## InGaZnO4 in the amorphous state, O atom (bonded to 2 In, 1 Ga and 1 Zn; 3.59 Å from the defect) at interstitial H (charge -1; as a hydroxyl; nearest metals Ga at 2.5 Å, Ga at 2.7 Å, In at 2.8 Å, Ga at 3.2 Å and Zn at 3.2 Å)
r²SCAN results
remark: not checked against measurements; a learned potential made the glass; it may ionize in a larger cell; metals trap two of the electrons, and in HSE06 such forms are almost never as stable as charge +1; includes a lasting rearrangement of the glass; without the cell's charged background, about 0.2 eV higher per unit of positive charge; with the core hole its sign may differ
initial-state chemical shift of the O 1s binding energy from its mean in the defect-free film: 0.33 eV
initial-state O 1s core-level binding energy shift relative to the same atom in the defect-free structure: 0.09 eV

## reaction SiCl* + H* → HCl* + Si* on Ru/Si-terminated CsCl-type RuSi(110)
harmonic transition-state theory on optB88-vdW//rev-vdW-DF2 results
remark: the same calculation in rev-vdW-DF2 missed its lab check on barriers
log10 of the forward reaction rate per site in s⁻¹ at unit coverages and 200 °C: -2.8
log10 of the forward reaction rate per site in s⁻¹ at unit coverages and 300 °C: 0.0
log10 of the forward reaction rate per site in s⁻¹ at unit coverages and 400 °C: 1.9
log10 of the reverse reaction rate per site in s⁻¹ at unit coverages and 300 °C: 11.7

## perovskite SrTiO3 with 5 Sn for Ti in 8 formula units, one quasi-random cell, stress-free, space group P1, pseudocubic axes a ≤ b ≤ c
LDA results
remark: the same calculation in r2SCAN+rVV10 missed its lab check; the cell is polar, so this may be a frozen ferroelectric's response; omits the quantum motion that keeps real SrTiO3 non-polar
soft phonon frequency for polarization along a: 127 1/cm
soft-mode frequency along the b axis: 213 1/cm
frequency of the soft mode polarized along c: 236 1/cm
a-axis soft-mode contribution normalized to the a-axis ionic dielectric constant: 0.14
b-axis soft-mode contribution normalized to the b-axis ionic dielectric constant: 0.19
c-axis soft-mode contribution normalized to the c-axis ionic dielectric constant: 0.15

## hexagonal aluminum nitride (AlN) (space group P63mc), S replacing N at the I_1 fault, (0001) plane,, charge state +1
r²SCAN results
net atomic charge of S from Bader analysis, site nearest the fault plane: -1.74 e
d_min(S–X) at the site nearest the fault plane, X = any neighboring atom: 2.211 angstrom
Bader charge on S in the bulk-like region far from the fault: -1.74 e
nearest-neighbor distance of S far from the fault: 2.207 angstrom

## H-covered Si(111), reaction Si2H6(g) + H* → SiH3* + SiH4(g) (exchange with a surface group; the molecule's Si atom gives one of its own H atoms to the leaving group, and takes the surface's) at a surface Si atom, 1.15 nm² cell
ωB97M-V//r2SCAN+rVV10 results
remark: not checked against measurements
reactant adsorption energy (negative if bound): -0.27 eV
E_rxn (separated products vs. separated reactants): -0.36 eV
energy of reaction from isolated reactants to adsorbed products, before any product desorbs: -0.52 eV
ΔE_des of the gaseous product: 0.16 eV

## amorphous In-Ga-Zn oxide (In:Ga:Zn = 1:4:1), In atom (bonded to 6 O; 3.94 Å from the defect) at interstitial H (charge +1; as a hydroxyl; nearest metals Ga at 2.4 Å, Ga at 2.5 Å, Ga at 2.6 Å, Ga at 2.6 Å and In at 2.7 Å)
r²SCAN results
remark: not checked against measurements; a learned potential made the glass; without the cell's charged background, about 0.2 eV higher per unit of positive charge; with the core hole its sign may differ
initial-state chemical shift of the In 1s binding energy from its mean in the defect-free film: 0.07 eV
initial-state In 1s core-level binding energy shift relative to the same atom in the defect-free structure: 0.05 eV

## amorphous HfO2/amorphous InGaZnO4 heterostructure, O atom (bonded to 1 H at 0.99 Å, 1 Zn at 1.99 Å and 1 Hf at 2.10 Å; bonded to the added H; 0.7 Å into the amorphous InGaZnO4 from the interface) at an O vacancy with added H (charge +3; 0.2 Å into the amorphous InGaZnO4 from the interface) in a stack
r2SCAN ΔSCF on HSE06 geometries results
remark: atoms' shifts narrowly missed their lab check; one small model of the interface; includes a wider rearrangement of the stack; atoms move off their sites; the passivant doesn't stay bonded at the defect
XPS binding-energy shift of O 1s from the same atom's defect-free value: 1.22 eV

## polar o-ZrO2 with 18.8% of the cations replaced by Al and 4.69% of the O sites left vacant as compensation, 0 GPa, one Zr26Al6O61 quasirandom supercell, spatially uniform +P to −P switching, tetragonal pathway
HSE06 on r2SCAN+rVV10 geometries results
remark: not checked against measurements; the polar phase is strongly distorted; the tetragonal structure is distorted; the reversed state isn't stable
energy barrier to attain the tetragonal phase: 7.7 meV per formula unit